Computed values

[DFT-r2SCAN] rhodium (space group No. 225), 1/6[11-2](111) slip, εzz = −3% (z ∥ plane normal), enthalpy at the corresponding fixed σzz: magnitude of the slip vector = 1.552 angstrom
[DFT-r2SCAN] molybdenum disilicide (space group No. 139), [100](011) slip, interplanar spacing at the slip plane 0.98 Å, 2% biaxial compressive strain in the slip plane: magnitude of the slip vector = 3.138 angstrom
[DFT-r2SCAN] magnesium (space group No. 194), 1/3[-12-10](10-11) slip: magnitude of the slip vector = 3.180 angstrom
[DFT-r2SCAN] Hf (space group P63/mmc), slip by 1/3[-1-123] on (11-22): magnitude of the slip vector = 5.975 angstrom